Computed values

Task: estimate the r2SCAN meta-GGA result for ordered Hf₀.₅Zr₀.₅N [R3̄m, No. 166].
Answer: shear modulus μ 160 GPa and elastic modulus 400 GPa

Q: What does r²SCAN+rVV10 give for P₂S₃ (diphosphorus trisulfide) [P2₁, No. 4]?
A: The crystal density is 2.22 g/cm3, the formation energy ΔE_cp relative to the most competing phases is 37 meV/atom and the E_coh is 3.44 eV per atom.

Task: estimate the Meep, on r²SCAN with the gap of HSE06 result for Li2In2AlGe2As [Imm2] (gap: HSE06, wavelength: 365, period: 100, width: 30, height: 150).
Answer: WGP extinction ratio at λ = 365 nm 62.2 dB and WGP transmittance T at λ = 365 nm 57 %

Task: estimate the Boltzmann equation in PET-MAD, on a structure that the potential relaxed and DFT didn't, with Pt's mass set to 72.6 result for PtLiAsO₅ [P1̄, No. 2] (temperature: 300, mass of: Pt, mass: 72.6).
Answer: wave-like tunneling fraction of κ_L at 300 K from the Boltzmann transport equation with a machine learning potential and one element's atomic mass altered 1.36 %, 4ph share of the total scattering rate of heat-carrying phonons at 300 K (phonon BTE with an ML potential, mass substitution on one element) 3.5 %, phonon mean free path at 50% cumulative lattice thermal conductivity at 300 K (BTE, machine-learning potential, one element's mass changed) 81.5 nm, a-axis phonon thermal conductivity κ_ph at T = 300 K (Boltzmann transport, machine-learned force field, one element's mass artificially changed) 38.13 W/m-K, κ_L along b at 300 K (BTE, MLIP, one element's mass modified) 33.55 W/m-K and phonon thermal conductivity in the c direction at 300 K from the Boltzmann transport equation using a machine-learned interatomic potential, with one element's mass altered 19.01 W/m-K

Q: What does r2SCAN meta-GGA give for Li6PdH8 [Fm-3m]?
A: The atomic volume is 8.7 Å³ per atom.

Task: estimate the HSE06 hybrid DFT result for La₂SrSe₂S₂ [Pnma, No. 62].
Answer: atomic volume 28.5 Å³ per atom

Task: estimate the r²SCAN+rVV10 result for Sn₂Sb [I4₁/amd, No. 141].
Answer: crystal density 7.18 g/cm3, formation energy ΔE_cp relative to the most competing phases 68 meV/atom, E_coh 3.18 eV per atom and density of states at the Fermi level 0.49 per eV per atom

Task: estimate the HSE06 hybrid DFT result for Ge₂Si [P6̄2m, No. 189].
Answer: total magnetic moment per atom 0.00 Bohr magnetons per atom

Q: What does DFT (PBEsol) give for D019 InTi₃ (0001)?
A: The specific surface energy is 1.90 J/m^2.

Q: What does phonons alone in PBEsol, with the spins held in order, at 300 K give for Ni₇Fe [Fm3̄m, No. 225]?
A: The intrinsic (phonon-limited) resistivity ρ at 300 K is 2.03 uOhm cm and the phonon-limited electron MFP at 300 K is 66.4 nm.

Q: What does r2SCAN meta-GGA give for Ir₃Ru₂Mg [P6̄2m, No. 189]?
A: The crystal density is 15.67 g/cm3, the formation energy ΔE_cp relative to the most competing phases is 180 meV/atom, the E_coh is 5.96 eV per atom and the density of states at the Fermi level is 0.89 per eV per atom.

Task: estimate the Boltzmann equation in r²SCAN+rVV10 result for Ge₂OsTe₂ [P2₁/c, No. 14] (temperature: 300).
Answer: mean phonon thermal conductivity κ_ph at 300 K calculated using r2SCAN with van der Waals corrections 10.5 W/m-K, smallest principal value of the lattice thermal conductivity tensor at 300 K from the Boltzmann transport equation with r²SCAN 9.82 W/m-K, κ_L anisotropy (max/min) at 300 K from the r²SCAN phonon BTE 1.12, mean fractional phonon linewidth at T = 300 K from r²SCAN Boltzmann transport calculations 0.40 % and fraction of the phonon thermal conductivity carried by interband tunneling at 300 K (r2SCAN BTE) 1.00 %